Calculations on a sheet of MoSe2 (-1% biaxial strain in its plane) with GFN1-xTB (tight binding) yield an energy relative to the unstrained cell of 1.938 meV/atom and a mean in-plane stress, positive in tension of -0.960 N/m.
Calculations on LiBiTiSnO₆ (space group #146) (uniaxially strained by +1.5% along [112̄0]) with GGA-PBEsol yield an energy relative to the unstrained cell of 0.936 meV/atom and a uniaxial stress, positive in tension of 1.321 GPa.
With MACE-MPA-0 (machine-learned potential), we obtain for In₅P₄As (space group #160) ((0001) plane strained biaxially by +3%, remaining dimensions unchanged) an energy relative to the unstrained cell of 22.14 meV/atom and a mean in-plane stress, positive in tension of 4.044 GPa.
Calculations on half-Heusler TiPtSn ((001) plane strained biaxially by +3%, remaining dimensions unchanged) with r²SCAN yield an energy relative to the unstrained cell of 32.12 meV/atom and a mean in-plane stress, positive in tension of 8.601 GPa.
Calculations on SnGe₂SiO₈ (space group #65) (uniaxially strained by -1.5% along [100]) with GGA-PBEsol yield an energy relative to the unstrained cell of 3.091 meV/atom and a uniaxial stress, positive in tension of -6.430 GPa.
With PET-MAD-S 1.6 (machine-learned potential), we obtain for HfSnO₄ (space group #65) (-1.5% strain along the [010] axis, no transverse cell relaxation) an energy relative to the unstrained cell of 4.059 meV/atom and a uniaxial stress, positive in tension of -7.176 GPa.
Calculations on FeCo₃ (space group #25) (biaxially strained by +0.5% in the (001) plane) with EAM (force field) yield an energy relative to the unstrained cell of 0.388 meV/atom and a mean in-plane stress, positive in tension of 1.190 GPa.
With SevenNet-l3i5 (machine-learned potential), we obtain for Co₂Ni₂SiGe₃ (space group #6) (biaxially strained by +0.8% in the (001) plane) an energy relative to the unstrained cell of 0.860 meV/atom and a mean in-plane stress, positive in tension of 1.284 GPa.
Calculations on Sr₂CaO₃ (space group #164) (biaxially strained by +2.4% in the (0001) plane) with rigid-ion Morse (force field) yield an energy relative to the unstrained cell of 7.223 meV/atom and a mean in-plane stress, positive in tension of 2.952 GPa.
Calculations on WTiCN (space group #164) (biaxially strained by -0.75% in the (0001) plane) with SevenNet-l3i5 (machine-learned potential) yield an energy relative to the unstrained cell of 2.446 meV/atom and a mean in-plane stress, positive in tension of -5.269 GPa.
Calculations on Co₂Cu (space group #164) (biaxially strained by -2% in the (0001) plane) with MACE-MPA-0 (machine-learned potential) yield an energy relative to the unstrained cell of 12.55 meV/atom and a mean in-plane stress, positive in tension of -9.408 GPa.
Calculations on Ca₃Mn₂O₇ (space group #63) (biaxially strained by -3.6% in the (001) plane) with GGA-PBEsol (remark: doubtful) yield an energy relative to the unstrained cell of 33.56 meV/atom.